DFT results

crystal & system & theory & remark & result \\
\hline
initially unpassivated InP(110) with hydrogen adsorbed to an areal density of 12.2 atoms/nm² & 1.47 nm² supercell & r²SCAN+rVV10 & a rebuilt layer, which a real surface needn't reach & pre-modification mean Bader charge of surface In that becomes bonded to 1 added H 0.88 e; avg. Bader partial charge, surface In carrying 1 added H, after modification 1.00 e; mean In–P back-bond length before modification, for back bonds that stay intact, surface In bonded to 1 of the added H 2.522 Å; mean d(In–P) of intact back bonds, post-modification, surface In with 1 added H 2.561 Å \\
restructured clean β-Ga2O3(010) after a surface uptake of 10.2 HCl nm⁻² & 1.37 nm² supercell & r²SCAN+rVV10 & a rebuilt layer, which a real surface needn't reach & mean net Bader charge before modification, lifted surface Ga atoms bonded to 3 added Cl atoms 1.88 e; average Bader charge after modification on lifted surface Ga bonded to 3 added Cl 1.72 e; average length of the intact Ga–O back bonds before surface modification (lifted surface Ga bonded to 3 added Cl) 1.829 Å; average post-modification Ga–O bond distance over the unbroken backbonds of lifted surface Ga coordinated to 3 added Cl 1.907 Å \\
amorphous Al2O3 with OH (rearranged, 0.9 HF adsorbed per nm²) & 1.11 nm² supercell & r²SCAN+rVV10 & a rebuilt layer, which a real surface needn't reach; one patch of a glass that a learned potential made & pre-modification mean Bader charge of surface O that becomes bonded to 1 added H -1.71 e; avg. Bader partial charge, surface O carrying 1 added H, after modification -1.53 e; mean O–Al back-bond length before modification, for back bonds that stay intact, surface O bonded to 1 of the added H 1.959 Å; mean d(O–Al) of intact back bonds, post-modification, surface O with 1 added H 1.896 Å \\
initially unpassivated silver (100) surface with chlorine adsorbed to an areal density of 9.0 atoms/nm² & 1.33 nm² supercell & r²SCAN+rVV10 & a rebuilt layer, which a real surface needn't reach & mean net Bader charge before modification, lifted surface Ag atoms bonded to 3 added Cl atoms -0.02 e; average Bader charge after modification on lifted surface Ag bonded to 3 added Cl 0.56 e; mean Ag–Ag back-bond length before modification (intact bonds, lifted surface Ag bonded to 3 added Cl) 2.883 Å; final (post-modification) average length of the surviving Ag–Ag back bonds of a lifted surface Ag that has gained 3 Cl from the added atoms 2.849 Å \\
initially bare bixbyite In2O3(111), after adsorbing 4.5 H per nm² & 1.78 nm² cell & r²SCAN+rVV10 & a rebuilt layer, which a real surface needn't reach; electrons probably enter the slab's conduction band, so it's sensitive to the cell and method & pre-modification mean Bader charge of surface O that becomes bonded to 1 added H -1.24 e; avg. Bader partial charge, surface O carrying 1 added H, after modification -1.27 e; mean O–In back-bond length before modification, for back bonds that stay intact, surface O bonded to 1 of the added H 2.138 Å; mean d(O–In) of intact back bonds, post-modification, surface O with 1 added H 2.279 Å \\
initially unpassivated aluminum (100) surface with oxygen adsorbed to an areal density of 18.9 atoms/nm² & 1.27 nm² supercell & r²SCAN+rVV10 & a rebuilt layer, which a real surface needn't reach & pre-modification mean Bader charge of surface Al that becomes bonded to 2 added O 0.00 e; initial mean bond distance to back-bonded Al neighbors, intact bonds, for surface Al that takes up 2 added O 2.832 Å; avg. Al-Al back bond length, modified surface, intact bonds, surface Al with 2 added O 2.967 Å \\
initially bare monoclinic ZrO2(-111), after adsorbing 6.8 HF per nm² & 1.33 nm² cell & r²SCAN+rVV10 & a rebuilt layer, which a real surface needn't reach & pre-modification mean Bader charge of surface Zr that becomes bonded to 1 added F 2.65 e; avg. Bader partial charge, surface Zr carrying 1 added F, after modification 2.70 e; mean Zr–O back-bond length before modification, for back bonds that stay intact, surface Zr bonded to 1 of the added F 2.169 Å; mean d(Zr–O) of intact back bonds, post-modification, surface Zr with 1 added F 2.169 Å \\
hydroxylated rutile SnO2(110), with 4.7 terminal OH and 4.7 bridging OH per nm², after adsorbing 0.8 HCl per nm² & 1.29 nm² supercell & r²SCAN+rVV10 & sensitive to the slab's thickness & pre-modification mean Bader charge of surface O that becomes bonded to 1 added H -1.24 e; avg. Bader partial charge, surface O carrying 1 added H, after modification -1.26 e \\
initially clean beta-Si3N4(10-10) after adsorption of 6.8 × 10¹⁴ HCl molecules/cm² & 1.32 nm² supercell & r²SCAN+rVV10 & a rebuilt layer, which a real surface needn't reach & pre-modification mean Bader charge of surface Si that becomes bonded to 1 added Cl 3.12 e; avg. Bader partial charge, surface Si carrying 1 added Cl, after modification 3.18 e; mean Si–N back-bond length before modification, for back bonds that stay intact, surface Si bonded to 1 of the added Cl 1.661 Å; mean d(Si–N) of intact back bonds, post-modification, surface Si with 1 added Cl 1.715 Å \\
initially bare NiSi(010), in the setting Pnma, whose b is the shortest axis, after adsorbing 28.3 H per nm² & 1.13 nm² cell & r²SCAN+rVV10 & a rebuilt layer, which a real surface needn't reach; the starting surface has a lower form & pre-modification mean Bader charge of surface Ni that becomes bonded to 1 added H -0.55 e; avg. Bader partial charge, surface Ni carrying 1 added H, after modification -0.42 e; mean Ni–Si back-bond length before modification, for back bonds that stay intact, surface Ni bonded to 1 of the added H 2.338 Å; mean d(Ni–Si) of intact back bonds, post-modification, surface Ni with 1 added H 2.320 Å \\
hydroxylated anatase TiO2(001) at 4.7 terminal OH per 100 Å² after adsorbing 4.7 HF per 100 Å² & 1.28 nm² supercell & r²SCAN+rVV10 & a rebuilt layer, which a real surface needn't reach & pre-modification mean Bader charge of surface O that becomes bonded to 1 added H -1.16 e; avg. Bader partial charge, surface O carrying 1 added H, after modification -1.21 e; mean O–Ti back-bond length before modification, for back bonds that stay intact, surface O bonded to 1 of the added H 1.796 Å; mean d(O–Ti) of intact back bonds, post-modification, surface O with 1 added H 1.838 Å \\
MgO(111) pre-hydroxylated to 13.1 bridging OH per nm², with 8.7 HF per nm² subsequently adsorbed & 0.92 nm² supercell & r²SCAN+rVV10 & a rebuilt layer, which a real surface needn't reach & mean net Bader charge before modification, lifted surface O atoms bonded to 1 added H atoms -1.43 e; average Bader charge after modification on lifted surface O bonded to 1 added H -1.23 e \\
initially bare TiN(111), ending in Ti, after replacing 1.1 N per nm² by 3 Cl each & 0.93 nm² supercell & r²SCAN+rVV10 & its electronic state is in doubt & pre-modification mean Bader charge of surface Ti that becomes bonded to 1 added Cl 1.04 e; avg. Bader partial charge, surface Ti carrying 1 added Cl, after modification 1.13 e; mean Ti–N back-bond length before modification, for back bonds that stay intact, surface Ti bonded to 1 of the added Cl 2.059 Å; mean d(Ti–N) of intact back bonds, post-modification, surface Ti with 1 added Cl 2.057 Å \\
initially bare amorphous HfO2, after replacing 2.5 O per nm² by S & 1.20 nm² cell & r²SCAN+rVV10 & a rebuilt layer, which a real surface needn't reach; one patch of a glass that a learned potential made & pre-modification mean Bader charge of surface Hf that becomes bonded to 1 added S 2.68 e; avg. Bader partial charge, surface Hf carrying 1 added S, after modification 2.58 e; mean Hf–O back-bond length before modification, for back bonds that stay intact, surface Hf bonded to 1 of the added S 2.144 Å; mean d(Hf–O) of intact back bonds, post-modification, surface Hf with 1 added S 2.085 Å \\
SiO2(0001) (α-quartz, 9.7 geminal silanols per nm² as prepared) after adsorption of HF to a coverage of 5.6 per nm² & 1.44 nm² supercell & r²SCAN+rVV10 & - & pre-modification mean Bader charge of surface Si that becomes bonded to 1 added F 3.35 e; avg. Bader partial charge, surface Si carrying 1 added F, after modification 3.36 e; mean Si–O back-bond length before modification, for back bonds that stay intact, surface Si bonded to 1 of the added F 1.620 Å; mean d(Si–O) of intact back bonds, post-modification, surface Si with 1 added F 1.608 Å \\
GaN(0001) surface with 3/4 ML OH and 1/4 ML H2O atop Ga, after substitution of F for 2.9 OH per nm² & 1.05 nm² supercell & r²SCAN+rVV10 & the polar slab has an unscreened field; the starting surface has a lower form & pre-modification mean Bader charge of surface Ga that becomes bonded to 1 added F 1.74 e; avg. Bader partial charge, surface Ga carrying 1 added F, after modification 1.78 e; mean Ga–N back-bond length before modification, for back bonds that stay intact, surface Ga bonded to 1 of the added F 1.949 Å; mean d(Ga–N) of intact back bonds, post-modification, surface Ga with 1 added F 1.939 Å \\
HF-covered AlN(10-10) (9.7 HF/nm², initially bare) & 0.93 nm² supercell & r²SCAN+rVV10 & a rebuilt layer, which a real surface needn't reach & mean net Bader charge before modification, lifted surface Al atoms bonded to 4 added F atoms 2.43 e; average Bader charge after modification on lifted surface Al bonded to 4 added F 2.62 e \\
initially bare NiAl(110), after adsorbing 17.3 O per nm² & 0.92 nm² cell & r²SCAN+rVV10 & a rebuilt layer, which a real surface needn't reach; r2SCAN+rVV10's magnetism here may be an artefact & pre-modification mean Bader charge of surface Al that becomes bonded to 3 added O 1.51 e; avg. Bader partial charge, surface Al carrying 3 added O, after modification 2.40 e; mean Al–Ni back-bond length before modification, for back bonds that stay intact, surface Al bonded to 3 of the added O 2.533 Å; mean d(Al–Ni) of intact back bonds, post-modification, surface Al with 3 added O 2.697 Å \\
initially bare wurtzite ZnO(10-10), after replacing 4.5 O per nm² by 2 F each & 1.34 nm² cell & r²SCAN+rVV10 & - & pre-modification mean Bader charge of surface Zn that becomes bonded to 1 added F 1.28 e; avg. Bader partial charge, surface Zn carrying 1 added F, after modification 1.32 e; mean Zn–O back-bond length before modification, for back bonds that stay intact, surface Zn bonded to 1 of the added F 1.952 Å; mean d(Zn–O) of intact back bonds, post-modification, surface Zn with 1 added F 1.946 Å \\
initially unpassivated ruthenium (10-10) surface with oxygen adsorbed to an areal density of 17.4 atoms/nm² & 0.92 nm² supercell & r²SCAN+rVV10 & a rebuilt layer, which a real surface needn't reach; r2SCAN+rVV10's magnetism here may be an artefact & mean net Bader charge before modification, lifted surface Ru atoms bonded to 4 added O atoms -0.04 e; average Bader charge after modification on lifted surface Ru bonded to 4 added O 1.33 e; mean Ru–Ru back-bond length before modification (intact bonds, lifted surface Ru bonded to 4 added O) 2.608 Å; final (post-modification) average length of the surviving Ru–Ru back bonds of a lifted surface Ru that has gained 4 O from the added atoms 2.637 Å \\
initially unpassivated copper (110) surface with hydrogen adsorbed to an areal density of 1.4 atoms/nm² & 0.72 nm² supercell & r²SCAN+rVV10 & - & pre-modification mean Bader charge of surface Cu that becomes bonded to 1 added H -0.01 e; avg. Bader partial charge, surface Cu carrying 1 added H, after modification 0.10 e; initial mean bond distance to back-bonded Cu neighbors, intact bonds, for surface Cu that takes up 1 added H 2.490 Å; avg. Cu-Cu back bond length, modified surface, intact bonds, surface Cu with 1 added H 2.507 Å \\
2×1-reconstructed Si0.5Ge0.5(100) surface, one Cl per dimer atom, after 4.9 Cl per square nanometre are replaced by F & 1.23 nm² supercell & r²SCAN+rVV10 & a rebuilt layer, which a real surface needn't reach; one random arrangement of the alloy & mean net Bader charge before modification, lifted surface Si atoms bonded to 3 added F atoms 1.05 e; average Bader charge after modification on lifted surface Si bonded to 3 added F 2.68 e; average length of the intact Si–Ge back bonds before surface modification (lifted surface Si bonded to 3 added F) 2.461 Å; average post-modification Si–Ge bond distance over the unbroken backbonds of lifted surface Si coordinated to 3 added F 2.354 Å \\
initially bare amorphous InGaZnO4, after replacing 6.0 O per nm² by 2 F each & 1.16 nm² cell & r²SCAN+rVV10 & one patch of a glass that a learned potential made & pre-modification mean Bader charge of surface Zn that becomes bonded to 2 added F 1.28 e; avg. Bader partial charge, surface Zn carrying 2 added F, after modification 1.39 e; mean Zn–O back-bond length before modification, for back bonds that stay intact, surface Zn bonded to 2 of the added F 1.986 Å; mean d(Zn–O) of intact back bonds, post-modification, surface Zn with 2 added F 1.978 Å \\
initially bare RuO2(110) after substitution of 7.7 O per nm², each by 2 Cl & 1.18 nm² supercell & r²SCAN+rVV10 & a rebuilt layer, which a real surface needn't reach; its electronic state is in doubt & pre-modification mean Bader charge of surface Ru that becomes bonded to 2 added Cl 1.87 e; avg. Bader partial charge, surface Ru carrying 2 added Cl, after modification 1.72 e; mean Ru–O back-bond length before modification, for back bonds that stay intact, surface Ru bonded to 2 of the added Cl 1.973 Å; mean d(Ru–O) of intact back bonds, post-modification, surface Ru with 2 added Cl 1.949 Å \\
hydroxylated h-La2O3(0001) (rearranged, surface OH) after OH → Cl substitution at 10.0 nm⁻² & 1.20 nm² supercell & r²SCAN+rVV10 & a rebuilt layer, which a real surface needn't reach & pre-modification mean Bader charge of surface La that becomes bonded to 3 added Cl 2.15 e; avg. Bader partial charge, surface La carrying 3 added Cl, after modification 2.09 e; mean La–O back-bond length before modification, for back bonds that stay intact, surface La bonded to 3 of the added Cl 2.520 Å; mean d(La–O) of intact back bonds, post-modification, surface La with 3 added Cl 2.317 Å \\
4H-SiC(0001), with one H on each top Si atom, after adsorbing 4.1 HF per nm² & 0.98 nm² supercell & r²SCAN+rVV10 & a rebuilt layer, which a real surface needn't reach; on the hexagonally stacked one of this polytype's two terraces & pre-modification mean Bader charge of surface Si that becomes bonded to 1 added H 2.88 e; avg. Bader partial charge, surface Si carrying 1 added H, after modification 2.85 e; mean Si–C back-bond length before modification, for back bonds that stay intact, surface Si bonded to 1 of the added H 1.883 Å; mean d(Si–C) of intact back bonds, post-modification, surface Si with 1 added H 1.873 Å \\
initially unpassivated nickel (100) surface with hydrogen adsorbed to an areal density of 4.2 atoms/nm² & 0.96 nm² supercell & r²SCAN+rVV10 & a rebuilt layer, which a real surface needn't reach & pre-modification mean Bader charge of surface Ni that becomes bonded to 1 added H -0.01 e; avg. Bader partial charge, surface Ni carrying 1 added H, after modification 0.06 e; initial mean bond distance to back-bonded Ni neighbors, intact bonds, for surface Ni that takes up 1 added H 2.428 Å; avg. Ni-Ni back bond length, modified surface, intact bonds, surface Ni with 1 added H 2.489 Å \\
Si(110):H (one H per top Si atom) after 0.8 nm⁻² of the H is displaced by Cl & 1.25 nm² supercell & r²SCAN+rVV10 & - & pre-modification mean Bader charge of surface Si that becomes bonded to 1 added Cl 0.67 e; avg. Bader partial charge, surface Si carrying 1 added Cl, after modification 0.53 e; initial mean bond distance to back-bonded Si neighbors, intact bonds, for surface Si that takes up 1 added Cl 2.346 Å; avg. Si-Si back bond length, modified surface, intact bonds, surface Si with 1 added Cl 2.344 Å \\
initially bare RuAl(110), after adsorbing 12.0 N per nm² & 1.00 nm² cell & r²SCAN+rVV10 & a rebuilt layer, which a real surface needn't reach; r2SCAN+rVV10's magnetism here may be an artefact & pre-modification mean Bader charge of surface Al that becomes bonded to 1 added N 2.16 e; avg. Bader partial charge, surface Al carrying 1 added N, after modification 2.17 e; mean Al–Ru back-bond length before modification, for back bonds that stay intact, surface Al bonded to 1 of the added N 2.573 Å; mean d(Al–Ru) of intact back bonds, post-modification, surface Al with 1 added N 2.651 Å \\
initially bare α-MoO3(010) slab carrying 10.8 adsorbed HF per nm² & 1.29 nm² supercell & r²SCAN+rVV10 & a rebuilt layer, which a real surface needn't reach; the slab may be too thin & pre-modification mean Bader charge of surface O that becomes bonded to 1 added H -1.05 e; avg. Bader partial charge, surface O carrying 1 added H, after modification -1.17 e; mean O–Mo back-bond length before modification, for back bonds that stay intact, surface O bonded to 1 of the added H 1.844 Å; mean d(O–Mo) of intact back bonds, post-modification, surface O with 1 added H 1.935 Å \\
Mo(110), with half a layer of O in threefold hollows (2×1), after adsorbing 10.7 F per nm² & 1.12 nm² cell & r²SCAN+rVV10 & a rebuilt layer, which a real surface needn't reach & mean net Bader charge before modification, lifted surface Mo atoms bonded to 5 added F atoms 0.62 e; average Bader charge after modification on lifted surface Mo bonded to 5 added F 2.68 e; average length of the intact Mo–O back bonds before surface modification (lifted surface Mo bonded to 5 added F) 2.049 Å; average post-modification Mo–O bond distance over the unbroken backbonds of lifted surface Mo coordinated to 5 added F 1.823 Å \\
surface obtained by adsorbing 9.3 HF per nm² on the bare (111) face of bixbyite-structured Y2O3 & 1.94 nm² supercell & r²SCAN+rVV10 & a rebuilt layer, which a real surface needn't reach & mean net Bader charge before modification, lifted surface O atoms bonded to 2 added H atoms -1.46 e; average Bader charge after modification on lifted surface O bonded to 2 added H -1.24 e; average length of the intact O–Y back bonds before surface modification (lifted surface O bonded to 2 added H) 2.209 Å; average post-modification O–Y bond distance over the unbroken backbonds of lifted surface O coordinated to 2 added H 2.442 Å \\